First-principles data

We ran r2SCAN with half a core hole on an O atom (neighbours Ga at 1.79 Å (which has 4 O), Zn at 1.90 Å (4 O), Ga at 1.96 Å (5 O)) in amorphous oxide of Ga and Zn in the atomic ratio 2:1 (melt-quench model no. 1, without defects, 1 eV smearing, energy calibration from the experimental ZnO peak position) (remark: not checked against measurements; a learned potential made the glass) and found that its peak cross-section of the O K-edge absorption (1st of 4 peaks) is 0.98 Mb, its peak cross-section of the O K-edge absorption (2nd of 4 peaks) is 0.81 Mb, its peak cross-section of the O K-edge absorption (3rd of 4 peaks) is 1.09 Mb and its peak cross-section of the O K-edge absorption (4th of 4 peaks) is 0.75 Mb.